First-principles data

[GGA-PBEsol] B2 VRu (space group No. 221), +1% equibiaxial strain in (110): density of states N(E) averaged over approximately EF ± 0.2 eV = 1.628 states/eV per atom, Fermi-surface average of vF = 2.977 10⁵ m/s, strain energy = 3.302 meV atom⁻¹, ⟨σ∥⟩ (tension positive) = 3.900 GPa
[DFT-LDA] Sc2GeTe (space group No. 160): density of states N(E) averaged over approximately EF ± 0.2 eV = 0.309 states/eV per atom, Fermi-surface average of vF = 4.198 10⁵ m/s, ΔE relative to P63/mmc = 86.46 meV atom⁻¹